First-principles data

orthorhombic Mo3Se8W (Imm2, no. 44), +1.6% biaxial strain in the (010) plane by optB88-vdW → directionally averaged hole effective mass (harmonic mean) 0.782 mₑ